| crystal | space group | case | functional | remark | result | experiment |
|---|---|---|---|---|---|---|
| tetragonal WMoO<sub>6</sub> | P4/mmm, tetragonal | - | revPBE | doubtful | N(E) within ~0.2 eV of E<sub>F</sub> 0.117 states/eV per atom | - |
| trigonal BaSi<sub>2</sub> | P-3m1, trigonal | pressure: 4 GPa | revPBE | - | N(E) within ~0.2 eV of E<sub>F</sub> 0.395 states/eV per atom; Fermi-surface average of v<sub>F</sub> 5.835 10⁵ m/s | - |
| orthorhombic Ga<sub>2</sub>SbAs<sub>3</sub> | Imm2, orthorhombic | - | DFT-LDA | - | N(E) within ~0.2 eV of E<sub>F</sub> 0.214 states/eV per atom | - |
| hexagonal MoN | P6<sub>3</sub>/mmc, hexagonal | (0001) biaxial strain, ε<sub>∥</sub> = -2.4%, ε<sub>⊥</sub> = 0 | optB88-vdW | - | N(E) within ~0.2 eV of E<sub>F</sub> 0.358 states/eV per atom | - |
| hexagonal SnGe | P6<sub>3</sub>/mmc, hexagonal | - | PBE+D3(BJ) | - | N(E) within ~0.2 eV of E<sub>F</sub> 0.529 states/eV per atom | - |
| trigonal WMoN<sub>2</sub> | P-3m1, trigonal | +3% biaxial strain parallel to (0001) | r2SCAN meta-GGA | - | N(E) within ~0.2 eV of E<sub>F</sub> 0.444 states/eV per atom; Fermi-surface average of v<sub>F</sub> 7.042 10⁵ m/s | - |
| bcc Fe | - | starting from orthorhombic Fmmm | TPSS | - | N(E) within ~0.2 eV of E<sub>F</sub> 1.002 states/eV per atom; Fermi-surface average of v<sub>F</sub> 3.703 10⁵ m/s; electron spin polarization in an energy window around E<sub>F</sub> 16.75 %; highest spin moment of any atom 2.411 Bohr magnetons | ordered moment = 2.2 μB (bcc, for Fe, 0 K, neutron diffraction) |
| hexagonal AgCu<sub>2</sub>Sn | P-6m2, hexagonal | -0.8% biaxial strain parallel to (0001) | GGA-PBEsol | - | N(E) within ~0.2 eV of E<sub>F</sub> 0.416 states/eV per atom; Fermi-surface average of v<sub>F</sub> 9.537 10⁵ m/s; energy relative to the unstrained structure 1.238 meV/atom; average in-plane stress (tensile positive) -1.297 GPa | - |
| TiHfGe2Si2 | C2 | on the lattice of TiTaGe2Si2 | DFT-LDA | - | N(E) within ~0.2 eV of E<sub>F</sub> 0.330 states/eV per atom | - |
| MnP-type PdGe | Pnma, orthorhombic | - | GGA-PBEsol | - | N(E) within ~0.2 eV of E<sub>F</sub> 0.255 states/eV per atom | - |
| PtPb | P63/mmc | - | GGA-PBE | - | N(E) within ~0.2 eV of E<sub>F</sub> 0.502 states/eV per atom; Fermi-surface average of v<sub>F</sub> 7.964 10⁵ m/s | - |
| orthorhombic GeAl | Cmmm, orthorhombic | - | PBE+SOC | - | N(E) within ~0.2 eV of E<sub>F</sub> 0.430 states/eV per atom; Fermi-surface average of v<sub>F</sub> 13.77 10⁵ m/s | - |